Simulation summary

With r2SCAN-D4//ωB97X-D3(BJ), we obtain for the gas-phase dissociative electron attachment e⁻ + HfCpCl → HfCl⁻ + Cp (remark: not checked against measurements; a ground state's spin is unsure) a reaction threshold energy from thermochemistry at 0 K of 4.12 eV.

With r2SCAN-D4//ωB97X-D3(BJ), we obtain for the gas-phase EI fragmentation AsO2 + e⁻ → [AsO]⁺ + O + 2e⁻ (remark: not checked against measurements) a reaction threshold energy from thermochemistry at 0 K of 12.43 eV.

With ωB97M-V//ωB97X-D3(BJ), we obtain for the gas-phase dissociative ionization e⁻ + n-C5H12 → CH3CH2CH2CH2CH2⁺ (rearranged) + H + 2 e⁻ (parent molecule: pentane) a reaction threshold energy from thermochemistry at 0 K of 11.12 eV.

With B2GP-PLYP-D3(BJ)//ωB97X-D3(BJ), we obtain for the gas-phase DEA channel In(CF3)2 + e⁻ → In(CF3) + CF3⁻ (remark: not checked against measurements) a reaction threshold energy from thermochemistry at 0 K of -0.92 eV.

With r2SCAN-D4//ωB97X-D3(BJ), we obtain for the gas-phase dissociative electron attachment e⁻ + Zr(OtBu)2 → Zr(OtBu) + OtBu⁻ (remark: not checked against measurements) a reaction threshold energy from thermochemistry at 0 K of 3.29 eV.

With r2SCAN-D4//ωB97X-D3(BJ), we obtain for the gas-phase dissociative ionization e⁻ + TMCTS → C3H13O4Si4 (SMILES C[SiH]1O[SiH]O[SiH](C)O[SiH](C)O1) + CH3⁺ + 2 e⁻ (parent molecule: 2,4,6,8-tetramethylcyclotetrasiloxane) (remark: not checked against measurements) a reaction threshold energy from thermochemistry at 0 K of 13.89 eV.

With PBE0-D3(BJ)//ωB97X-D3(BJ), we obtain for dissociative electron attachment to gas-phase IrClBr2 yielding Br⁻ and IrClBr (remark: not checked against measurements) a reaction threshold energy from thermochemistry at 0 K of -1.11 eV.

With B2GP-PLYP-D3(BJ)//ωB97X-D3(BJ), we obtain for the appearance of Cl⁺ from gaseous TiCl(NH2) under electron impact (co-products: Ti(NH2) + 2 e⁻) (remark: not checked against measurements) a reaction threshold energy from thermochemistry at 0 K of 17.99 eV.

Calculations on the gas-phase dissociative ionization e⁻ + InMe2(tBu) → InMe2 + tBu⁺ + 2 e⁻ with r2SCAN-D4//ωB97X-D3(BJ) (remark: not checked against measurements) yield a reaction threshold energy from thermochemistry at 0 K of 8.63 eV.

Calculations on the gas-phase dissociative ionization e⁻ + SnMeEt → SnEt⁺ + CH3 + 2 e⁻ with ωB97M-V//ωB97X-D3(BJ) (remark: not checked against measurements) yield a reaction threshold energy from thermochemistry at 0 K of 9.04 eV.

Calculations on the gas-phase dissociative electron attachment e⁻ + InCl(OiPr) → In(OiPr) + Cl⁻ with r2SCAN-D4//ωB97X-D3(BJ) (remark: not checked against measurements) yield a reaction threshold energy from thermochemistry at 0 K of -1.29 eV.

With PBE0-D3(BJ)//ωB97X-D3(BJ), we obtain for dissociative electron attachment to gas-phase CHFBrI yielding F⁻ and CHBrI (remark: not checked against measurements) a reaction threshold energy from thermochemistry at 0 K of 1.18 eV.

With ωB97M-V//ωB97X-D3(BJ), we obtain for the gas-phase dissociative ionization e⁻ + C5F10O → CF3CFC(O)CF3⁺ (rearranged) + CF3 + 2 e⁻ (parent molecule: perfluoro(3-methyl-2-butanone)) a reaction threshold energy from thermochemistry at 0 K of 13.49 eV.

Calculations on electron-impact ion-pair formation from gas-phase IrO2I2 giving IrO2I⁺ and I⁻ with B2GP-PLYP-D3(BJ)//ωB97X-D3(BJ) (remark: not checked against measurements; spin-contaminated) yield a reaction threshold energy from thermochemistry at 0 K of 6.91 eV.

With PBE0-D3(BJ)//ωB97X-D3(BJ), we obtain for the gas-phase dissociative ionization e⁻ + AlCl(OH) → Al(OH)⁺ + Cl + 2 e⁻ (remark: not checked against measurements) a reaction threshold energy from thermochemistry at 0 K of 11.99 eV.

Calculations on electron-impact ion-pair formation from gas-phase TeOBr2 giving TeOBr⁺ and Br⁻ with PBE0-D3(BJ)//ωB97X-D3(BJ) (remark: not checked against measurements) yield a reaction threshold energy from thermochemistry at 0 K of 7.91 eV.